Calculations on C on F's site in alpha-AlF3 (space group R-3c) with DD-RSH-CAM yield a d<sub>min</sub>(C–Al), q = 0 of 1.96 Å, a displacement of C from the lattice site in charge state 0 of 0.19 Å, a d<sub>min</sub>(C–Al), q = -1 of 1.86 Å, a displacement of C from the lattice site in charge state -1 of 0.25 Å, a d<sub>min</sub>(C–Al), q = -2 of 1.90 Å and a displacement of C from the lattice site in charge state -2 of 0.73 Å. With HSE06, we obtain for C<sub>O</sub> in YAG (yttrium aluminium garnet) (space group Ia-3d, #230) (remark: this charge state isn't settled) a d<sub>min</sub>(C–Al), q = -2 of 1.83 Å and a displacement of C from the lattice site in charge state -2 of 0.10 Å. With HSE06, we obtain for C<sub>N</sub> in aluminium nitride a d<sub>min</sub>(C–Al), q = +1 of 1.97 Å, a displacement of C from the lattice site in charge state +1 of 0.08 Å, a d<sub>min</sub>(C–Al), q = 0 of 1.94 Å and a displacement of C from the lattice site in charge state 0 of 0.09 Å. With HSE06, we obtain for C on As's site in In3AlAs4 (space group P-43m) (an ordered alloy) a d<sub>min</sub>(C–Al), q = -1 of 2.00 Å and a displacement of C from the lattice site in charge state -1 of 0.05 Å.